Formula  System  Theory  Remark  Molecular adsorption energy (negative if bound) [eV]
clean TiN(100) surface  Mo(CO)6 adsorbed on a full inhibitor layer of hexanethiol (bound by HexSH → C6H13S* + ½ H2; 5.6 per nm²), less one molecule per cell,, 1.78 nm² periodic slab model  optB88-vdW//r²SCAN+rVV10  not checked against measurements  -0.71
a-HfO₂ with a surface OH coverage of 6.7 per nm²  tetrakis(dimethylamido)hafnium adsorbed on a full inhibitor layer of CF3C2H4SH (bound by CF3C2H4SH + OH* → C3H4SF3* + H2O; 3.3 per nm²), less one molecule per cell,, 1.19 nm² periodic slab model  r²SCAN+rVV10  not checked against measurements; one patch of a glass that a learned potential made  -0.94
cobaltocene-exposed amorphous SiO₂ (4.1 OH·nm⁻²) carrying O-Co(C₅H₅)* from reaction with O-H*, with CpH released  H2 adsorbed, 1.45 nm² periodic slab model  ωB97M-V//r²SCAN+rVV10  not checked against measurements; one patch of a glass that a learned potential made; the precursor's own reaction is doubtful; the slab has a lower form  -0.05
W (110), bare  Si2Cl6 adsorbed on a full inhibitor layer of aniline (bound by aniline → C6H6N* + ½ H2; 2.7 per nm²), less one molecule per cell,, 1.48 nm² periodic slab model  optB88-vdW//r²SCAN+rVV10  not checked against measurements  -0.91
Mo(110), with half a layer of O in threefold hollows (2×1)  MoCl5 adsorbed on a full inhibitor layer of butanethiol (bound by BuSH → C4H9S* + ½ H2; 5.0 per nm²), 1.82 nm² cell  rev-vdW-DF2//r²SCAN+rVV10  not checked against measurements; the adsorbed precursor is ionized, so this holds only at about one per cell  -1.31
Ru (0001), bare  bis(ethylcyclopentadienyl)ruthenium adsorbed on a full inhibitor layer of benzoic acid (bound by PhCOOH → C7H5O2* + ½ H2; 1.9 per nm²), less one molecule per cell,, 1.57 nm² periodic slab model  r²SCAN+rVV10  not checked against measurements; the inhibitors move aside, over an unknown barrier  -2.53
Cu (111), bare  (cyclopentadienyl)tris(dimethylamido)hafnium adsorbed on a full inhibitor layer of butyltrihydroxysilane (bound by Si(nBu)(OH)3 → SiC4H11O3* + ½ H2; 5.4 per nm²), 1.48 nm² periodic slab model  rev-vdW-DF2//r²SCAN+rVV10  not checked against measurements; the reference layer relaxed to a lower form  -0.48
amorphous Al₂O₃ carrying chemisorbed O-Mo(PhEt)(PhEt·H)* (from Mo(PhEt)2 + O-H*, H added to one PhEt), 7.2 OH per nm²  H2 adsorbed, 2.22 nm² periodic slab model  ωB97M-V//r²SCAN+rVV10  not checked against measurements; one patch of a glass that a learned potential made; the slab has a lower form  -0.07
amorphous Si₃N₄ film surface with NH₂ and NH site densities of 4.3 and 4.3 nm⁻², respectively  MoO2Cl2 adsorbed on a full inhibitor layer of octylphosphonic acid (bound by OctPO3H2 + NH2* → PC8H18O3* + NH3; 4.3 per nm²), less one molecule per cell,, 1.16 nm² periodic slab model  rev-vdW-DF2//r²SCAN+rVV10  not checked against measurements; one patch of a glass that a learned potential made; the reference layer relaxed to a lower form; the slab has a lower form  -0.44